DFT results

formula; space group; system; method; result
AlCo₂Ta₂Sb; I-42d; at 600 K; r²SCAN; "lattice thermal conductivity 8.2 W/(m K); lattice thermal conductivity without isotope scattering 8.2 W/(m K); lattice thermal conductivity at a crystallite size of 100 nm 5.2 W/(m K); thermal diffusivity due to phonons 3.3 mm²/s; constant-volume volumetric heat capacity ρc_v 2.46 MJ/(m³ K); anharmonic linewidth/frequency (heat-capacity-weighted, %) 1.1"
1T-HfSe₂; P-3m1; -; r²SCAN+rVV10; "avg. on-site spring constant k of Hf 161 N/m; avg. on-site spring constant k of Se 124 N/m"